DFT results

compound	symmetry	system	theory	result
Hf$_2$S$_{10}$TiV$_2$	P$\bar{3}$m1, no. 164	niobium atom occupying a vanadium lattice site, site fraction 1/6	rVV10	N(E) within ~0.4 eV of E$_F$ 0.375 states/eV per atom; spin polarization near the Fermi level 62.63 %; total magnetization of the cell 5.992 μ_B; largest local magnetic moment (spin contribution) 1.290 μ_B
hexagonal gadox	-	(10$\bar{1}$1)-oriented surface, 5.9 Å thick film	HISS	largest local magnetic moment (spin contribution) 6.922 μ_B